compound	system	functional	remark	molecular ΔE_ads (negative for binding) [eV]
non-crystalline SiO2 with 4.1 surface OH groups per square nanometer	ethanol adsorbed, 1.45 nm² of surface per supercell	ωB97M-V//r2SCAN+rVV10	not checked against measurements; one patch of a glass that a learned potential made; the slab has a lower form	-0.96